## Cu1 Pt2 Sc4 Zn1, (11-20) thin film, about 9 Å thick ({110} on the underlying cubic axes), with Au for the outermost Cu
DFT-r2SCAN results
DOS within ~0.2 eV of EF: 0.743 states/eV per atom

## NaAlP2Se6 (space group C2), sheet, 2 layers
rVV10 results
valence band maximum below the vacuum level: 6.1 eV

## Na3CoO2 (space group P42/mnm)
DFT-HSE06 results
volume: 17 Å^3/atom

## Y4InGa3Al8 (space group I4/mmm)
DFT-r2SCAN results
volume: 20 Å^3/atom

## SrNiSi2 (space group R3m), (11-20) surface, 9.7 Å film
DFT-HSE06 results
remark: doubtful: it includes the strain energy of another functional's geometry
surface energy: 0.9 J/m²

## C1 Sb1 Ti6 (space group R-3), As_Sb defect, 1 in 4
DFT-PBEsol results
ΔE_sub: -0.3 eV

## S1 Se3 Sn1 Ti1, V_S⁰ defect (3-fold site) in a sheet, 36-atom cell
DFT-HSE06 results
remark: doubtful
work function φ: 5.4 eV

## (100)-oriented S3 Sc2 surface (space group Fddd), 3.7 Å film
GAM results
electron affinity χ: 4.1 eV